Calculated properties

When silicon on the phosphorus site in Mg2KPTe in C2/m is calculated with the study of a defect (r²SCAN, against HSE06's band edges), the defect's formation energy in mid-gap, under the growth that favours it is 1.42 eV, the peak energy of the acceptor's emission is 1.01 eV and the defect's classical barrier to capture is 0.59 eV.
We ran the study of a defect (r²SCAN+rVV10, against HSE06's band edges) on an interstitial hydrogen atom in GaBeAgTe3 in Cm and found that its defect's formation energy in mid-gap, under the growth that favours it is 1.64 eV.
When zirconium on the niobium site in Nb4TaCu15S20 in P-42m is calculated with the study of a defect (r²SCAN, against HSE06's band edges), the defect's formation energy in mid-gap, under the growth that favours it is 0.71 eV.
We ran the study of a defect (r²SCAN, against HSE06's band edges) on interstitial H in Y3TaO7 in C2221 and found that its defect's formation energy in mid-gap, under the growth that favours it is 0.69 eV.
When an interstitial hydrogen atom in Ga2MgO4 in P2/c is calculated with the study of a defect (r²SCAN, against HSE06's band edges), the defect's formation energy in mid-gap, under the growth that favours it is 0.68 eV.
When rubidium on the strontium site in Sr3Po2Br2 in R-3m is calculated with the study of a defect (r²SCAN+rVV10, against HSE06's band edges, with one trapped carrier's self-interaction removed), the defect's formation energy in mid-gap, under the growth that favours it is 0.38 eV.
When beryllium on the aluminum site in Al7As3S6 in F222 is calculated with the study of a defect (r²SCAN+rVV10, against HSE06's band edges, with one trapped carrier's self-interaction removed), the defect's formation energy in mid-gap, under the growth that favours it is 1.01 eV.
When an interstitial hydrogen atom in AlHgCuSe3 in C2221 is calculated with the study of a defect (r²SCAN+rVV10, against HSE06's band edges), the defect's formation energy in mid-gap, under the growth that favours it is 1.44 eV.